PBEsol+SOC run on RuAu in P4/nmm, tetragonal, in the unit cell of NiAu finished: near-Fermi-level density of states (DOS, window half-width ≈ 0.2 eV) = 0.923 states/eV per atom
DFT (PBEsol) run on chalcopyrite CuBSe2, biaxially strained by +0.5% in the (001) plane finished: V/N = 16.6 Å^3/atom
hybrid DFT (HSE06) run on SnSiO4 in Cmmm, -1% uniaxial strain along [001] finished: computed energy band gap = 4.16 eV
rVV10 run on Ir4Se3SF4 in R3m finished: formation energy per atom = -0.79 eV atom⁻¹
r2SCAN+D3(BJ) run on SnAs2O6F2 in P-3m1, trigonal (remark: without LO-TO splitting) finished: highest-frequency Γ mode without LO–TO splitting = 1032 cm⁻¹
BEEF-vdW run on BaCaAg2As2 in P-3m1, trigonal, biaxially strained by +1% in the (11-20) plane (remark: without LO-TO splitting) finished: highest-frequency Γ mode without LO–TO splitting = 176 cm⁻¹
r2SCAN0 run on RbCu3S2 in C2/m, monoclinic finished: computed energy band gap = 2.50 eV
hybrid DFT (HSE06) run on Sr2GeO4 in P21/m, monoclinic, at 2 GPa finished: computed energy band gap = 5.53 eV
DFT (PBEsol) run on K2BaSrI6 in R3, -0.5% biaxial strain in the (0001) plane finished: lowest ω_opt(Γ) (< 0 if imaginary) = 24.18 cm⁻¹, one-third of the trace of the high-frequency dielectric tensor = 3.186, isotropically averaged refractive index n(λ → ∞) = 1.785, ne − no = 0.001
MACE-MPA-0 (machine-learned potential) run on AlGaSTe2 in Cc, monoclinic finished: V/N = 30.1 Å^3/atom
PET-OMat-S (machine-learned potential) run on Cd4HgS3Te2 in R3m, rhombohedral, [11-20], [1-100] shear strain component = +4.5% finished: lowest ω_opt(Γ) (< 0 if imaginary) = 19.35 cm⁻¹
rSCAN run on Nb5In3 in Cmmm, orthorhombic finished: near-Fermi-level density of states (DOS, window half-width ≈ 0.2 eV) = 0.596 states/eV per atom
hybrid DFT (HSE06) run on YMoO3 in Pnma, orthorhombic, uniaxial strain ∥ [001]: +2.4%, transverse dimensions constant (remark: not the ground state) finished: avg. NN distance rNN = 2.145 Å, shortest Y nearest-neighbour distance = 2.247 Å, maximum distance from Y to its first-shell neighbors = 2.821 Å
DFT (LDA) run on HgSnAs2 in I-42d, tetragonal finished: V/N = 27.3 Å^3/atom
r2SCAN0+SOC run on InGa5AlAs7 in R3m, rhombohedral finished: V/N = 23.2 Å^3/atom
RPA@PBEsol run on TiZrCrRu in P4mm, tetragonal (remark: doubtful: it includes the strain energy of another functional's geometry) finished: formation energy per atom = -0.26 eV atom⁻¹
PET-MAD-S 1.6 (machine-learned potential) run on Li2PbF6 in P-31m, trigonal finished: bulk elastic modulus = 61 GPa
r2SCAN+D3(BJ)-ATM+SOC run on In3Al2As3Sb2 in R3m, rhombohedral (remark: doubtful: it includes the strain energy of another functional's geometry) finished: formation energy per atom = -0.31 eV atom⁻¹
DFT (PBEsol) run on NbPtGe in P21/m finished: lowest ω_opt(Γ) (< 0 if imaginary) = 87.42 cm⁻¹
optB86b-vdW run on Rb2Li2MgZnSe4 in C222, orthorhombic finished: electron effective mass m* = 0.22 m₀
GAM run on CaZn2SeO6 in R3, rhombohedral finished: electron effective mass m* = 0.36 m₀
SevenNet-l3i5 (machine-learned potential) run on Ga2Al2N3P in P3m1 finished: V/N = 12.7 Å^3/atom
PBEsol+D3(BJ)-ATM run on Al3InO4 in Amm2, orthorhombic finished: formation energy per atom = -2.13 eV atom⁻¹
hybrid DFT (HSE06) run on Ba2Cu2STeSe in Cm, monoclinic, biaxially strained by +1% in the (001) plane finished: V/N = 26.6 Å^3/atom
DFT (PBEsol) run on In2Ga2PAs3 in P3m1, trigonal finished: lowest ω_opt(Γ) (< 0 if imaginary) = 37.53 cm⁻¹
DFT (PBEsol) run on ScAl5N6 in P3m1, trigonal finished: shear modulus (VRH average) = 87.24 GPa, Hill-averaged Young's modulus = 226.6 GPa, elastic stiffness c11 = 335.8 GPa, elastic stiffness c12 = 124.9 GPa, elastic stiffness c13 = 114.2 GPa
DFT (PBEsol) run on Mg2ZrPt3 in P4/mmm, tetragonal finished: computed energy band gap = 0.00 eV
GAM run on ScIrCoIn in F-43m, cubic finished: formation energy per atom = -0.33 eV atom⁻¹
DFT (r2SCAN) run on RbN3 in R-3m, rhombohedral finished: electron effective mass m* = 0.94 m₀
BEEF-vdW run on Nb2MoZn in P4/mmm, tetragonal, -1.5% [110] uniaxial strain (remark: doubtful) finished: mean Fermi speed = 3.994 10⁵ m/s
SevenNet-0 (machine-learned potential) run on CoPtW2P4 in P-3m1, trigonal (remark: doubtful: it relaxed to a cell whose proportions differ from the given one's by over 8%) finished: elastic stiffness c44 = 51.42 GPa, isotropic Poisson ratio (VRH) = 0.427, aggregate compressional wave velocity VP = 4.508 km s⁻¹, shear sound speed (polycrystalline) = 1.607 km s⁻¹, elastic-constant Debye temperature TD = 222.2 K
PBEsol+DMFT run on alpha-Ti finished: largest long-lived d-shell local moment in the paramagnetic state = 0.140 μB, maximum equal-time d-shell moment = 1.680 μB, quasiparticle mass renormalization = 1.212